Computed values

When a H interstitial next to a H interstitial in α-calcium fluoride (energetically preferred configuration in each charge state) is calculated with r2SCAN (remark: not checked against measurements), the relaxation volume in charge state 0 is 4.9 Å^3, the biaxial strain coefficient of the formation energy, (001) plane, tensile strain positive, charge state q = 0 is -40 meV/%, the rate of change of the formation energy with uniaxial-stress tensile strain along [110], q = 0, lowest value over orientations is -15 meV/% and the strain derivative of the defect formation energy for uniaxial stress along [110] (tensile strain positive), charge state 0, maximum over defect orientations is -6 meV/%. When the gas-phase reaction Hf(CH3O)3Cp + SiH3OH → Hf(OSiH3)(CH3O)2Cp + CH3OH (second reactant: a molecular model of a lone silanol, in its smallest model; surface modeled: silica) is calculated with transition-state theory with Eckart tunneling on PW6B95-D3(BJ)//ωB97X-D3(BJ) (remark: not checked against measurements; overstated, as the saddle lies below the reactants), the decadic logarithm of the reaction rate constant in cm³ per molecule per second at 100 °C in the high-pressure limit is -13.4, the decadic logarithm of the reaction rate constant in cm³ per molecule per second at 200 °C in the high-pressure limit is -13.9, the decadic logarithm of the reaction rate constant in cm³ per molecule per second at 300 °C in the high-pressure limit is -14.2 and the decadic logarithm of the reaction rate constant in cm³ per molecule per second at 400 °C in the high-pressure limit is -14.4. When the reaction O-H* + Hf(MeCp)2Me2 → O-Hf(MeCp)2Me* + CH4 (Hf(MeCp)2Me2 = dimethylbis(methylcyclopentadienyl)hafnium) on OH-terminated amorphous SiO2 (4.1 OH nm⁻²) (supercell area 1.45 nm², p_gas = 10 Pa) is calculated with transition-state theory on HSE06-D3(BJ)//r2SCAN+rVV10 (remark: not checked against measurements; one patch of a glass that a learned potential made; the slab has a lower form), the Arrhenius desorption energy E_des of the gaseous product, T = 250 °C is 0.08 eV and the log10 of the first-order rate constant for desorption of the gaseous product in s⁻¹ at 250 °C is 12.2. When dissociation of adsorbed CHCHCH into CHCHC* and H* on Al-terminated RuAl(100) is calculated with RPBE//rev-vdW-DF2, the activation energy from the adsorbed reactant is 1.70 eV. When an In atom (bonded to 5 O; to 6 O without the defect; 2.06 Å from the defect) at an O vacancy (charge +2; the missing O was bonded to 1 In, 2 Ga and 1 Zn; nearest metals Zn at 2.0 Å, In at 2.1 Å, Ga at 2.2 Å, Ga at 2.3 Å and In at 3.7 Å) in amorphous In-Ga-Zn oxide (In:Ga:Zn = 3:1:2) is calculated with r2SCAN (remark: such values missed their lab check, which had only other elements; a learned potential made the glass; includes a lasting rearrangement of the glass), the ¹¹⁵In NQCC (C_Q) is -329 MHz and the EFG tensor asymmetry is 0.20. When the reaction SiI3N(C(CH3)(NCH3))(CH3)* → SiI2N(C(CH3)(NCH3))(CH3)* + I* on Si-terminated NiSi2(111) is calculated with harmonic transition-state theory on rev-vdW-DF2 (remark: this method missed its lab check on barriers; a lower, chelated state may have been missed), the log10 of the rate constant of the forward reaction in s⁻¹ at 200 °C is 12.4, the log10 of the rate constant of the forward reaction in s⁻¹ at 300 °C is 12.4 and the log10 of the rate constant of the forward reaction in s⁻¹ at 400 °C is 12.4. We ran r2SCAN with HSE06 band edges on C on Ti's site in rutile TiO2 (P42/mnm) (in the growth that favours it most, with chemical potentials relative to the elements of -1.89 eV for C and -7.76 eV for Ti) (remark: not checked against measurements) and found that its E_f(q = +4, EF = E_VBM) is -1.39 eV, its E_f(q = +3, EF = E_VBM) is -0.16 eV, its E_f(q = 0, EF = E_VBM) is 1.32 eV and its formation energy with the Fermi level at midgap is 1.32 eV. We ran HSE06 on Mg on Ga's site in ZnInGaO4 (R3m) (remark: a lower state may be missing; a charge may not be stable; not checked against measurements) and found that its photoluminescence linewidth at 300 K for recombination of a conduction-band electron with the defect in charge state 0 is 0.71 eV. When Cu at the Mo Σ3 (112) symmetric tilt GB with [1-10] tilt axis (bcc) (solute concentration at the boundary of 1 atom/0.73 nm²) is calculated with PBEsol (remark: only its sign in r2SCAN was checked against measurements), the Rice-Wang change in cleavage work per impurity atom (negative when embrittling), impurity left in place on cleavage is -0.78 eV. We ran r2SCAN on a H interstitial next to a Ga-for-Hf substitution in HZO (#7) (polar orthorhombic phase, alternating Hf/Zr (001) layers, charge state 0) and found that its Bader effective charge of an individual O atom at a distance of 1.2 Å from the defect center is -1.35 e, its mean Bader charge on 2 O atoms at 2.1 Å from the defect centre is -1.32 e, its mean Bader charge on 2 O atoms at 2.5 Å from the defect centre is -1.33 e, its Bader effective charge of an individual O atom at a distance of 2.6 Å from the defect center is -1.32 e, its mean Bader charge on 3 O atoms at 3.0 Å from the defect centre is -1.33 e and its Bader effective charge of an individual Hf atom at a distance of 3.2 Å from the defect center is 2.65 e. When the reaction W(CO)6 → W(CO)5* + CO* at a full inhibitor layer of butanethiol (bound by BuSH → C4H9S* + ½ H2; 5.6 per nm²), less one molecule per cell, on TiN (100), bare (supercell area 1.78 nm², p_gas = 10 Pa) is calculated with transition-state theory on rev-vdW-DF2//r2SCAN+rVV10 (remark: not checked against measurements; a structure isn't fully relaxed; an unconfirmed saddle; the reference layer relaxed to a lower form; with estimated vibrations), the Arrhenius activation energy for reaction from the adsorbed state (250 °C) is 3.00 eV, the log10[k(250 °C)/s⁻¹] for the adsorbed precursor state reacting is -18.1 and the log10 of the forward rate per site in s⁻¹ at 250 °C, ignoring the reverse reaction is -28.0. We ran rev-vdW-DF2 on r2SCAN+rVV10 geometries on K single atom + 21.8° 5/7 tilt GB (N-N bonds) in free-standing h-BN monolayer (remark: not checked against measurements) and found that its permeation barrier through the sheet from the upper side, relative to the adsorption site where the atom lands is 7.15 eV, its activation energy for passing through the sheet from below, starting from the landing site is 7.14 eV and its penetration barrier through the sheet from the most stable site is 7.12 eV. When a metal–ferroelectric–metal stack (P4mm PbTiO3 (001) film, TiN (001) electrodes, short-circuited) (17 cation planes thick, ending in PbO, rock-salt TiN strained to fit the film, abrupt single-domain model) is calculated with r2SCAN+rVV10 (remark: not checked against measurements; the electrode is strained by up to 8.1%; carriers spilled into the film in r2SCAN+rVV10, so barriers and fields reflect a pinned band edge, not the interface), the zero-field out-of-plane polarisation of the structure at the centre of the film is 92.1 μC/cm² and the electric displacement at the centre of the film is 92.2 μC/cm². We ran RPBE ΔSCF on r2SCAN+rVV10 geometries on an I atom (bonded to Ta; I-Ta 2.71 Å; one of 2 alike) of gaseous tantalum pentaiodide (TaI5) (molecule in vacuo) (remark: its lab check passed, but lacked some of these elements) and found that its EB(I 3d5/2) (E_vac = 0, calibrated to one experimental line) is 625.61 eV and its ΔBE(I 3d5/2) vs. I bonded to H in HI(g) is -1.95 eV. We ran HSE06 on a Co interstitial in aluminum nitride (remark: a lower state may be missing; this method missed its lab check on levels) and found that its photoluminescence linewidth at 300 K for recombination of a conduction-band electron with the defect in charge state +2 is 0.64 eV. When Cu impurity in Nb4N3 (#139) (chemical potentials bounded by the elemental phases or spontaneous vacancy formation, competing compounds not considered) is calculated with PBEsol on r2SCAN geometries (remark: not checked against measurements; this route is in doubt), the Nb-rich equilibrium activation enthalpy of interstitial diffusion, with its most stable site as the zero of energy is 3.96 eV and the N-rich equilibrium activation enthalpy of interstitial diffusion, with its most stable site as the zero of energy is 6.00 eV.